Simulation summary

FeTi2O5 (ferrous dititanate) (space group P-1) | BEEF-vdW | maximum atom-resolved spin moment 3.548 μB
(10-10)-oriented Ni2YMgSi2 surface (space group P-3m1), 10.5 Å film | r²SCAN+rVV10 | density of states within about 0.2 eV of the Fermi energy 0.626 states/eV per atom
(001)-oriented MoTaB surface (space group Cmcm), 4.7 Å film | r²SCAN+rVV10+SOC | density of states within about 0.2 eV of the Fermi energy 0.445 states/eV per atom
AuBa2Sb (space group P4/mmm), barium-site calcium, 1 in 16 | PET-OMAD-S (machine-learned potential) | ΔE_sub 0.09 eV
Sn2HgMgAs4 (space group I-4), tin-site indium (site 1 of 2), 1 in 8 | PBEsol+D3(BJ) | calculated electronic gap between occupied and empty levels 0.000 eV
Ti4AgIn3 (space group Fmmm), Al substituting for In (next to 4 Ag and 8 Ti), 1 in 12 | HSE | density of states within about 0.4 eV of the Fermi energy 0.709 states/eV per atom
(100)-oriented AuYO surface (space group P4/nmm), 3.8 Å film | HISS+SOC | ionisation energy 5.96 eV
InCuSiSe4 (space group I-4), silicon-site boron, 1 in 5 | HSE | ΔE_sub 2.21 eV
LaAu2Ag2 (space group I4/mmm), (100) surface, 10.0 Å film | HSE | density of states within about 0.2 eV of the Fermi energy 0.377 states/eV per atom
VNbW2O10 (space group P4mm) | HSE (remark: doubtful) | calculated widest gap in the density of states around E_F 1.747 eV
Ni2AsSe2 (space group P6_3/mmc), sheet, 1 layer | r²SCAN | E_vac − E_F 5.33 eV
LaAu4 (space group I4/mmm), (001) surface, 9.7 Å film | optB86b-vdW | density of states within about 0.2 eV of the Fermi energy 0.375 states/eV per atom
(11-20)-oriented SnTi4N2O surface (space group P-6m2), 4.6 Å film | r²SCAN | average distance from each atom to its closest neighbor 2.109 angstrom | height difference between the highest and lowest nuclei in the film 3.219 angstrom | closest atom–atom distance 1.927 angstrom
RuNi2Pt2Pd (space group I-4m2) | r²SCAN (remark: doubtful) | E_form -0.01 eV per atom
Zr3N (space group R-3c), neutral Zr vacancy, 32-atom cell | rev-vdW-DF2 | density of states within about 0.4 eV of the Fermi energy 0.856 states/eV per atom
InCo2Hf2, (100) film, about 7 Å thick (on the ordered crystal's own axes), with Ni for the outermost Co | GGA-PBEsol | E_vac − E_F 3.91 eV
In7Te10 (space group R32) | vdW-DF-cx | calculated widest gap in the density of states around E_F 0.872 eV | calculated electronic gap between occupied and empty levels 0.872 eV
NaLi2CrO4 (space group I-42m) | WC (remark: doubtful: it includes the strain energy of another functional's geometry) | E_form -2.06 eV per atom
SrAgVTe3 (space group P21/m), (001) surface, 9.4 Å film | HSE (remark: doubtful) | EA 4.66 eV
Mn3Si (trimanganese silicide) (space group Pmmn), (100)-oriented surface, 4.1 Å film | PET-OMat-S (machine-learned potential) | surface energy 1.84 J/m^2
Hg3Cd3MgTe7 (space group Cm), neutral tellurium vacancy (site 5 of 7), 42-atom cell, from the pure elements | HSE (remark: doubtful: it includes the strain energy of another functional's geometry) | formation energy 2.58 eV
In3Co (space group P4_2/mnm) | r²SCAN-L | calculated band gap 0.00 eV
Ta2O5 (tantalum(V) oxide) (space group Cmmm), tantalum-site iridium, 1 in 8 | r²SCAN | a-axis length 3.863 angstrom | cell length b 12.93 angstrom | lattice parameter c 3.841 angstrom | avg. dopant–NN distance (6 neighbors) 1.953 angstrom | ΔV_atom/V_atom -0.580 %
Ni6SiSb (space group P4/mmm), Ge substituting for Sb, 1 in 4 | MACE-MPA-0 (machine-learned potential) | ΔE_sub -0.58 eV